Task: estimate the PBEsol result for the band of the O-H stretch of hydrogen-bonded OH bonded to Si (the higher in wavenumber of 2 such; one mode per cell) at the reacting site after the step O-H* + Hf(OiPr)4 → O-Hf(OiPr)3* + iPrOH on SiO2(101) (α-cristobalite, 4.9 single silanols/nm²) (cell area 1.6 nm²) (remark: not checked against measurements; another conformer than in r2SCAN+rVV10; the product may have lower forms).
Answer: per-cell infrared absorption intensity for light polarized normal to the surface 240 km/mol